Compound & Symmetry & Theory & Density of states within about 0.2 eV of the Fermi level [states/eV per atom] \\
\hline
TiSTe & C2/m & LDA & 0.348 \\
MoTa$_4$ & R-3m, #166 & OFR2 & 1.081 \\